PBEsol predicts that the (10-10) surface of Ir2Sn3 (P63/mmc) has an E_surf of 1.13 J m⁻².
LDA gives the (001) surface of BaTi2As2O (P4/mmm) an E_surf of 0.71 J m⁻².
r²SCAN+rVV10 predicts that the (100) surface of Fe2 Ru4 Y3 (P-1) has an E_surf of 2.20 J m⁻².
r²SCAN+rVV10 predicts that the (001) surface of Ba3 Pb1 Te4 (Pmmm) has an E_surf of 0.47 J m⁻².
r²SCAN gives the (121) surface of B4 Ni1 Sc1 (Pbam) (nonmagnetic calculation) an E_surf of 2.21 J m⁻².
r²SCAN predicts that the (110) surface of Br4 Gd1 I2 Na3 (C2) has an E_surf of 0.15 J m⁻².
r²SCAN gives the (210) surface of Nb1 Sb1 Zr1 (Pnma) an E_surf of 1.36 J m⁻².
r²SCAN gives the (101) surface of O2 Ta1 (P2_1/c) an E_surf of 1.40 J m⁻².
r²SCAN gives the (011) surface of Na2 Zn3 (Immm) an E_surf of 0.55 J m⁻².
r²SCAN predicts that the (131) surface of Cs1 Cu1 Nd1 Te3 (Cmcm) has an E_surf of 0.26 J m⁻².
r²SCAN gives the (20-21) surface of nickeline (NiAs) (P63/mmc) (no spin) an E_surf of 0.91 J m⁻².
r²SCAN predicts that the (010) surface of Bi2Si2O7 (C2/m) has an E_surf of 0.47 J m⁻².
r²SCAN+rVV10 gives the (100) surface of Ba3 Bi4 O12 (Im-3m) an E_surf of 0.89 J m⁻².
r²SCAN gives the (111) surface of C3 Re1 Y3 (Cmcm) an E_surf of 1.72 J m⁻².
r²SCAN gives the (131) surface of Mg6SeS5 (C2/m) an E_surf of 0.46 J m⁻².
r²SCAN gives the (201) surface of Co1 Ho1 Si1 (Pnma) (nonmagnetic calculation) an E_surf of 1.59 J m⁻².
r²SCAN predicts that the (001) surface of AgIn5S8 (Pmma) (remark: may be polar) has an E_surf of 0.50 J m⁻².
r²SCAN predicts that the (10-13) surface of La1 Li3 Pd2 (P6/mmm) has an E_surf of 0.87 J m⁻².
r²SCAN gives the (11-20) surface of B1 Co4 U1 (P6/mmm) an E_surf of 2.35 J m⁻².
r²SCAN gives the (111) surface of W3Mn3C (Fd-3m) an E_surf of 2.54 J m⁻².
r²SCAN gives the (01-1) surface of Ca16TiGe15O48 (P-1) an E_surf of 1.38 J m⁻².
r²SCAN predicts that the (101) surface of Ga3 Pd1 Sr1 (Cmcm) has an E_surf of 1.03 J m⁻².
r²SCAN gives the (110) surface of Nb1 Re1 (Cmmm) an E_surf of 3.15 J m⁻².
r²SCAN+U predicts that the (110) surface of Mo2O5 (I-4) has an E_surf of 0.65 J m⁻².